Simulation summary

Q: What does r2SCAN meta-GGA give for Ir on Cu's site at the coherent twin boundary on (111) in Cu (space group Fm-3m) (remark: not checked against measurements)?
A: The ΔE$_{seg}$ (site adjacent to the fault plane, nearest position, negative = segregation favored) is 0.011 eV and the segregation energy at the lowest-energy site near the fault (negative = bound) is -0.012 eV.

Q: What does r2SCAN meta-GGA give for Sb_Al at the (0001) I1 stacking fault in AlN (space group P6$_{3}$mc) (charge 0) (remark: not checked against measurements; a lower structure may be missing)?
A: The ΔE$_{seg}$ (site adjacent to the fault plane, nearest position, negative = segregation favored) is -0.291 eV and the change in fault energy per 1% of sites, estimated for a dilute random solid solution is -1.2 mJ/m².

Q: What does RPBE on rescaled r2SCAN geometries (VASP) give for Al vacancy at the (111) antiphase boundary in ScAl$_{3}$ (space group Pm$\bar{3}$m) (with a shift of 1/2[1-10]) (remark: not checked against measurements)?
A: The ΔE$_{seg}$ (site adjacent to the fault plane, nearest position, negative = segregation favored) is 0.293 eV and the segregation energy at the lowest-energy site near the fault (negative = bound) is -0.233 eV.

Task: estimate the r2SCAN meta-GGA result for Zr_Pt at the ISF on the (111) plane in Pt (space group Fm$\bar{3}$m) (remark: not checked against measurements).
Answer: ΔE$_{seg}$ (site adjacent to the fault plane, nearest position, negative = segregation favored) -0.154 eV

Q: What does r2SCAN meta-GGA give for Cu replacing Ta at a stacking fault with (0001) fault plane in TaSi$_{2}$ (space group P6$_{2}$22) (with a shift of 1/6[2-1-10]) (remark: not checked against measurements; a lower structure may be missing)?
A: The ΔE$_{seg}$ (site adjacent to the fault plane, nearest position, negative = segregation favored) is 0.341 eV, the segregation energy at the lowest-energy site near the fault (negative = bound) is -0.072 eV and the change in fault energy per 1% of sites, estimated for a dilute random solid solution is 2.6 mJ/m².

Q: What does RPBE on r2SCAN geometries give for substitutional S on the Ir site at the maximum of the generalized stacking fault energy (GSFE) curve for 1/6[11$\bar{2}$] slip on the (111) plane in Ir (space group Fm$\bar{3}$m) (remark: not checked against measurements; a lower structure may be missing)?
A: The ΔE$_{seg}$ (site adjacent to the fault plane, nearest position, negative = segregation favored) is -0.528 eV.

Q: What does HSE06 on r2SCAN geometries give for Li interstitial at the (0001) I1 stacking fault in ZnO (space group P6$_{3}$mc) (charge +1) (remark: not checked against measurements)?
A: The minimum segregation energy over sites in the planar fault, for the side of the polar fault on which the defect has the lower energy, negative if bound to the fault is -0.278 eV.

Q: What does PBEsol on r2SCAN geometries give for substitutional Bi solute on the N site at the (0001) deformation fault (I2) in InN (space group P6$_{3}$mc) (charge 0) (remark: not checked against measurements)?
A: The ΔE$_{seg}$ (site adjacent to the fault plane, nearest position, negative = segregation favored) is -0.180 eV.

Q: What does RPBE on r2SCAN geometries give for substitutional Y solute on the Hf site at the (0001) deformation fault (I2) in Hf (space group P6$_{3}$/mmc) (remark: not checked against measurements)?
A: The ΔE$_{seg}$ (site adjacent to the fault plane, nearest position, negative = segregation favored) is 0.043 eV.

Task: estimate the r2SCAN meta-GGA result for In replacing Cd at the coherent twin interface with (111) twin plane in CdTe (space group F$\bar{4}$3m) (a rotation twin, charge +1) (remark: not checked against measurements).
Answer: dopant segregation energy at the site closest to the fault plane, taken from the side of the polar fault with the lower dopant energy, negative values meaning segregation is favored 0.006 eV and minimum segregation energy over sites near the planar fault, for the side of the polar fault on which the defect has the lower energy, negative if bound to the fault 0.001 eV

Task: estimate the PBEsol on r2SCAN geometries result for Si replacing In at the coherent twin interface with (111) twin plane in InAs (space group F$\bar{4}$3m) (a rotation twin, charge +1) (remark: not checked against measurements).
Answer: dopant segregation energy at the site closest to the fault plane, taken from the side of the polar fault with the lower dopant energy, negative values meaning segregation is favored 0.024 eV and minimum segregation energy over sites near the planar fault, for the side of the polar fault on which the defect has the lower energy, negative if bound to the fault -0.016 eV

Task: estimate the HSE06 on r2SCAN geometries (VASP) result for Sb_P at the ISF on the (111) plane in GaP (space group F$\bar{4}$3m) (charge 0) (remark: not checked against measurements).
Answer: ΔE$_{seg}$ (site adjacent to the fault plane, nearest position, negative = segregation favored) -0.036 eV

Q: What does BEEF-vdW on rescaled rev-vdW-DF2 geometries give for one magnesium atom incorporated on the cobalt sublattice of CoSi at 3.0 Å below the Co/Si-terminated (100) face (remark: the same calculation in rev-vdW-DF2 missed its lab check on pure metals)?
A: The segregation energy relative to the equivalent site 4.3 Å below the surface (negative if this site is favored) is -0.37 eV.

Q: What does RPBE on rescaled rev-vdW-DF2 geometries give for the Cl_Ni substitutional defect in the first atomic layer of the Ni-terminated δ-Ni$_{2}$Si(100) surface (axes b < a < c, Cl relaxes off the site) (remark: the same calculation in rev-vdW-DF2 missed its lab check on pure metals; metastable, as the impurity lies lower away from the site; reference state: metastable, as a structure with a displaced host atom lies lower)?
A: The segregation energy relative to the equivalent site 4.4 Å below the surface (negative if this site is favored) is -5.52 eV.

Q: What does r2SCAN (VASP) give for Si-site Sn substitution at the I3 (T2) fault lying in the (0001) plane of Si (space group P6$_{3}$/mmc) (charge 0) (remark: not checked against measurements)?
A: The ΔE$_{seg}$ (site adjacent to the fault plane, nearest position, negative = segregation favored) is 0.011 eV and the change in fault energy per 1% of sites, estimated for a dilute random solid solution is 1.1 mJ/m².

Q: What does r2SCAN (VASP) give for Sn on Sb's site at the intrinsic stacking fault on (111) in AlSb (space group F-43m) (charge -1) (remark: not checked against measurements; uncertain by about 0.005 eV from the potential step across the fault)?
A: The dopant segregation energy at the site closest to the fault plane, taken from the side of the polar fault with the lower dopant energy, negative values meaning segregation is favored is 0.009 eV and the minimum segregation energy over sites near the planar fault, for the side of the polar fault on which the defect has the lower energy, negative if bound to the fault is 0.005 eV.

Q: What does PBEsol on r2SCAN geometries give for Ge substituting for N at an extrinsic stacking fault (ESF) on (0001) in GaN (space group P6$_{3}$mc) (charge -1) (remark: not checked against measurements)?
A: The dopant segregation energy at the site closest to the fault plane, taken from the side of the polar fault with the lower dopant energy, negative values meaning segregation is favored is 0.007 eV and the minimum segregation energy over sites near the planar fault, for the side of the polar fault on which the defect has the lower energy, negative if bound to the fault is -0.029 eV.

Task: estimate the RPBE on r2SCAN geometries result for the N vacancy at the coherent twin boundary through the cations on (111) in TiN (space group Fm-3m) (remark: not checked against measurements).
Answer: ΔE$_{seg}$ (site adjacent to the fault plane, nearest position, negative = segregation favored) -0.062 eV

Task: estimate the RPBE on r2SCAN geometries result for substitutional Sb on the Ru site at the maximum of the generalized stacking fault energy (GSFE) curve for 1/3[1$\bar{1}$00] slip on the (0001) plane in Ru (space group P6$_{3}$/mmc) (remark: not checked against measurements; the reference site may not be converged).
Answer: ΔE$_{seg}$ (site adjacent to the fault plane, nearest position, negative = segregation favored) -0.756 eV

Q: What does PBEsol on r2SCAN geometries give for substitutional Pd on the Ni sublattice at an anti-phase boundary on (110) in AlNi (space group Pm$\bar{3}$m) (with a shift of 1/2[1-11], after sliding sideways from the ideal structure) (remark: not checked against measurements)?
A: The ΔE$_{seg}$ (site adjacent to the fault plane, nearest position, negative = segregation favored) is -0.177 eV.

Q: What does RPBE on r2SCAN geometries give for Pt replacing Rh at the coherent twin interface with (111) twin plane in Rh (space group Fm$\bar{3}$m) (remark: not checked against measurements)?
A: The ΔE$_{seg}$ (site adjacent to the fault plane, nearest position, negative = segregation favored) is 0.019 eV and the segregation energy at the lowest-energy site near the fault (negative = bound) is 0.013 eV.

Q: What does r2SCAN meta-GGA give for Re on Mo's site at the top of the slip by 1/2[11-1] on (112) in Mo (space group Im-3m) (remark: not checked against measurements)?
A: The ΔE$_{seg}$ (site adjacent to the fault plane, nearest position, negative = segregation favored) is -0.170 eV.

Task: estimate the r2SCAN (VASP) result for S substituting for As at an extrinsic stacking fault (ESF) on (111) in GaAs (space group F$\bar{4}$3m) (charge +1) (remark: not checked against measurements; uncertain by about 0.005 eV from the potential step across the fault).
Answer: dopant segregation energy at the site closest to the fault plane, taken from the side of the polar fault with the lower dopant energy, negative values meaning segregation is favored -0.001 eV and minimum segregation energy over sites near the planar fault, for the side of the polar fault on which the defect has the lower energy, negative if bound to the fault -0.019 eV

Q: What does HSE06 on r2SCAN geometries (VASP) give for In replacing Ge at the coherent twin interface with (111) twin plane in Ge (space group Fd$\bar{3}$m) (charge -1) (remark: not checked against measurements)?
A: The ΔE$_{seg}$ (site adjacent to the fault plane, nearest position, negative = segregation favored) is -0.024 eV.

Q: What does rev-vdW-DF2 give for Si-terminated CoSi$_{2}$(111) with one Si atom in the surface plane replaced by O (O relaxes off the site) (remark: this method missed its lab check on pure metals; the thin clean slab is slightly more stable with its upper planes slid; reference state: in this small cell a structure with slid planes lies lower)?
A: The segregation energy relative to the equivalent site 6.1 Å below the surface (negative if this site is favored) is -1.28 eV.

Q: What does RPBE on rescaled rev-vdW-DF2 geometries give for arsenic incorporated at one Si lattice site 1.5 Å beneath the IrSi(011) surface (Si-terminated) (axes b < a < c) (remark: the same calculation in rev-vdW-DF2 missed its lab check on pure metals; reference state: a whole plane shifted sideways, so it may depend on the slab's size)?
A: The segregation energy relative to the equivalent site 4.5 Å below the surface (negative if this site is favored) is -0.01 eV.

Q: What does RPBE on rescaled rev-vdW-DF2 geometries give for Zr in place of one Ni atom 1.7 Å below the Ni/Si-terminated NiSi(111) surface (axes b < a < c, Zr relaxes off the site) (remark: the same calculation in rev-vdW-DF2 missed its lab check on pure metals; a whole plane shifted sideways, so it may depend on the slab's size; metastable, as a structure with a displaced host atom lies lower; reference state: metastable, as a structure with a displaced host atom lies lower)?
A: The segregation energy relative to the equivalent site 4.0 Å below the surface (negative if this site is favored) is -1.24 eV.

Task: estimate the r2SCAN (VASP) result for Y on Al's site at the intrinsic stacking fault on (111) in Al (space group Fm-3m) (remark: not checked against measurements).
Answer: ΔE$_{seg}$ (site adjacent to the fault plane, nearest position, negative = segregation favored) -0.310 eV

Task: estimate the BEEF-vdW on rescaled rev-vdW-DF2 geometries result for As in place of one Nb atom 1.2 Å below the Si-terminated NbSi2(10-12) surface (As relaxes off the site) (remark: the same calculation in rev-vdW-DF2 missed its lab check on pure metals; metastable, as a structure with a displaced host atom lies lower; reference state: metastable, as a structure with a displaced host atom lies lower).
Answer: segregation energy relative to the equivalent site 4.1 Å below the surface (negative if this site is favored) -2.00 eV

Q: What does PBEsol on r2SCAN geometries give for substitutional Cu on the Ru sublattice at an anti-phase boundary on (110) in AlRu (space group Pm$\bar{3}$m) (with a shift of 1/2[1-11], after sliding sideways from the ideal structure) (remark: not checked against measurements)?
A: The ΔE$_{seg}$ (site adjacent to the fault plane, nearest position, negative = segregation favored) is 0.425 eV and the segregation energy at the lowest-energy site near the fault (negative = bound) is -0.011 eV.

Q: What does PBEsol on r2SCAN geometries give for Te substituting for Si at an extrinsic stacking fault (ESF) on (111) in SiC (space group F$\bar{4}$3m) (charge 0) (remark: not checked against measurements; the charge may not stay on the guest; a lower structure may be missing)?
A: The ΔE$_{seg}$ (site adjacent to the fault plane, nearest position, negative = segregation favored) is 0.753 eV and the segregation energy at the lowest-energy site near the fault (negative = bound) is 0.636 eV.

Q: What does PBEsol on rescaled r2SCAN geometries (VASP) give for Mg_Al at the ISF on the (111) plane in AlP (space group F$\bar{4}$3m) (charge -1) (remark: not checked against measurements; uncertain by about 0.005 eV from the potential step across the fault)?
A: The dopant segregation energy at the site closest to the fault plane, taken from the side of the polar fault with the lower dopant energy, negative values meaning segregation is favored is -0.008 eV and the minimum segregation energy over sites near the planar fault, for the side of the polar fault on which the defect has the lower energy, negative if bound to the fault is -0.018 eV.